Simulation summary

| Compound | Symmetry | Case | Functional | Bader charge of Al (ground state) [e] | Change in the Bader charge of Al (from the perfect crystal) [e] |
|---|---|---|---|---|---|
| α-Al2O3 | R-3c | Cl on O's site next to interstitial H, charge +2, atom: Al with 5 O at 1.81 to 2.02 Å and 1 Cl at 2.13 Å, 2.1 Å from the defect | DFT-r2SCAN | 2.50 | -0.01 |